{"formula": "scandium sulfide (Sc4S)", "sg": "R-3m, no. 166", "xc": "DFT (r2SCAN)", "lowest zone-center optical phonon frequency (negative if imaginary) [1/cm]": 82.82}